Task: estimate the hybrid DFT (HSE06) result for the (0001) hexagonal Ru<sub>3</sub>Ta surface (space group P6<sub>3</sub>/mmc, No. 194) (4.3 Å film) (remark: doubtful: it includes the strain energy of another functional's geometry).
Answer: γ<sub>surf</sub> 2.46 J m-2

Task: estimate the HSE12 result for the (110) surface of MgRuNiAl (space group F-43m) (8.4 Å film) (remark: doubtful: it includes the strain energy of another functional's geometry).
Answer: γ<sub>surf</sub> 2.05 J m-2

Q: What does WC give for the (100) surface of CoSn4 (space group P4/nbm) (12.4 Å film) (remark: doubtful: it includes the strain energy of another functional's geometry)?
A: The γ<sub>surf</sub> is 0.95 J m-2.

Task: estimate the DFT (r2SCAN) result for the (110) tetragonal CrBaO<sub>4</sub> surface (space group I4<sub>1</sub>/amd, No. 141) (5.6 Å film).
Answer: γ<sub>surf</sub> 0.38 J m-2

Task: estimate the MACE-MPA-0 (machine-learned potential) result for the (100) monoclinic RhRu<sub>5</sub> surface (space group C2/m, No. 12) (14.1 Å film).
Answer: γ<sub>surf</sub> 2.90 J m-2

Task: estimate the PET-OMat-S (machine-learned potential) result for the (010) surface of Co2Hf3Ge4 (space group C2/m) (7.9 Å film).
Answer: γ<sub>surf</sub> 1.47 J m-2

Task: estimate the PET-MAD-S 1.6 (machine-learned potential) result for the (110) tetragonal Zn<sub>5</sub>Ag<sub>4</sub>Hf surface (space group P4/mmm, No. 123) (4.3 Å film).
Answer: γ<sub>surf</sub> 1.07 J m-2

Q: What does DFT (LDA) give for the (11-20) hexagonal ordered CaZnSi<sub>0.5</sub>Ge<sub>0.5</sub> surface (space group P-6m2, No. 187) (4.2 Å film) (remark: doubtful: it includes the strain energy of another functional's geometry)?
A: The γ<sub>surf</sub> is 1.15 J m-2.

Q: What does DFT (PBEsol) give for a (100)-oriented surface of CeGe2Ni2 (space group I4/mmm, no. 139) (film thickness 6.1 Å)?
A: The γ<sub>surf</sub> is 1.69 J m-2.

Task: estimate the optB88-vdW result for the (100) tetragonal Ni<sub>4</sub>Cr surface (space group I4/m, No. 87) (8.3 Å film) (remark: doubtful: it includes the strain energy of another functional's geometry).
Answer: γ<sub>surf</sub> 3.32 J m-2

Task: estimate the MACE-MPA-0+D3(BJ) (machine-learned potential) result for the (110) surface of Cd2SnO4 (space group Pbam) (9.7 Å film).
Answer: γ<sub>surf</sub> 1.42 J m-2

Q: What does r2SCAN+rVV10 give for the (110) cubic CoSnGe surface (space group F-43m, No. 216) (10.4 Å film)?
A: The γ<sub>surf</sub> is 1.27 J m-2.

Task: estimate the DFT (r2SCAN) result for the (001) surface of CoPt2 (space group I41/amd) (17.2 Å film).
Answer: γ<sub>surf</sub> 2.33 J m-2

Task: estimate the DFT (r2SCAN) result for the (110) D4 AgSbTe<sub>2</sub> surface (9.0 Å film).
Answer: γ<sub>surf</sub> 0.25 J m-2

Task: estimate the DFT (PBEsol) result for the (11-20) hexagonal Na<sub>6</sub>AsBi surface (space group P-6m2, No. 187) (13.1 Å film).
Answer: γ<sub>surf</sub> 0.38 J m-2

Q: What does DFT (r2SCAN) give for the (110) tetragonal AlSc<sub>4</sub>Mg<sub>3</sub> surface (space group P4/mmm, No. 123) (7.4 Å film)?
A: The γ<sub>surf</sub> is 1.24 J m-2.

Q: What does r2SCAN+SOC give for the (100) orthorhombic Y<sub>3</sub>GeTe<sub>2</sub> surface (space group Immm, No. 71) (6.3 Å film) (remark: doubtful: it includes the strain energy of another functional's geometry)?
A: The γ<sub>surf</sub> is 1.15 J m-2.

Task: estimate the rev-vdW-DF2 result for the (110) tetragonal Pt<sub>3</sub>RhNb<sub>4</sub> surface (space group P4/mmm, No. 123) (9.9 Å film) (remark: doubtful: it includes the strain energy of another functional's geometry).
Answer: γ<sub>surf</sub> 2.75 J m-2

Q: What does HSE03 give for the (001) orthorhombic NiYGe<sub>2</sub> surface (space group Cmcm, No. 63) (6.2 Å film) (remark: doubtful: it includes the strain energy of another functional's geometry)?
A: The γ<sub>surf</sub> is 1.22 J m-2.

Task: estimate the DFT (r2SCAN) result for the (001) monoclinic BiCuO<sub>3</sub> surface (space group P2<sub>1</sub>/c, No. 14) (16.7 Å film).
Answer: γ<sub>surf</sub> 0.37 J m-2

Task: estimate the hybrid DFT (HSE06) result for the (110) tetragonal Al<sub>5</sub>NiRu<sub>4</sub> surface (space group P4/mmm, No. 123) (8.4 Å film) (remark: doubtful: it includes the strain energy of another functional's geometry).
Answer: γ<sub>surf</sub> 2.38 J m-2

Task: estimate the DFT (r2SCAN) result for the (11-20) hexagonal ZnLaSi surface (space group P6<sub>3</sub>/mmc, No. 194) (6.3 Å film).
Answer: γ<sub>surf</sub> 1.35 J m-2

Q: What does PET-OMAD-S (machine-learned potential) give for the (10-10) rhombohedral Sn<sub>2</sub>HfMg surface (space group R-3m, No. 166) (5.7 Å film)?
A: The γ<sub>surf</sub> is 0.95 J m-2.

Task: estimate the SevenNet-l3i5 (machine-learned potential) result for the (010) orthorhombic ordered Ta<sub>0.5</sub>Nb<sub>0.5</sub>W<sub>3</sub> surface (space group Imm2, No. 44) (11.2 Å film).
Answer: γ<sub>surf</sub> 3.00 J m-2

Q: What does DFT (r2SCAN) give for the (100) orthorhombic Al<sub>2</sub>PdFe<sub>2</sub>B<sub>2</sub> surface (space group Cmmm, No. 65) (4.3 Å film)?
A: The γ<sub>surf</sub> is 2.58 J m-2.

Q: What does DFT (PBEsol) give for the (001) tetragonal Ru<sub>2</sub>W surface (space group I4<sub>1</sub>/amd, No. 141) (11.7 Å film)?
A: The γ<sub>surf</sub> is 3.58 J m-2.

Task: estimate the DFT (PBEsol) result for the (11-20) rhombohedral Al<sub>3</sub>AgNi surface (space group R3m, No. 160) (4.2 Å film) (remark: doubtful: this method may have relaxed the cell to another structure than the given one).
Answer: γ<sub>surf</sub> 1.34 J m-2

Q: What does DFT (PBEsol) give for the (10-10) hexagonal Cu<sub>4</sub>Hf<sub>3</sub>Si<sub>2</sub> surface (space group P-62m, No. 189) (16.2 Å film)?
A: The γ<sub>surf</sub> is 2.47 J m-2.

Task: estimate the vdW-DF3-opt2 result for the (110) surface of Ti4RhAg (space group P4/mmm) (8.5 Å film) (remark: doubtful: it includes the strain energy of another functional's geometry).
Answer: γ<sub>surf</sub> 2.22 J m-2

Q: What does DFT (PBEsol) give for the (010) monoclinic BiLuO<sub>4</sub> surface (space group C2/c, No. 15) (16.4 Å film)?
A: The γ<sub>surf</sub> is 1.42 J m-2.

Q: What does WC give for the (110) tetragonal Bi<sub>2</sub>InY surface (space group P4/mmm, No. 123) (5.9 Å film) (remark: doubtful: it includes the strain energy of another functional's geometry)?
A: The γ<sub>surf</sub> is 0.50 J m-2.

Task: estimate the BEEF-vdW result for the (100) tetragonal MoTa<sub>4</sub>C<sub>4</sub> surface (space group I4/m, No. 87) (13.8 Å film) (remark: doubtful: it includes the strain energy of another functional's geometry).
Answer: γ<sub>surf</sub> 2.71 J m-2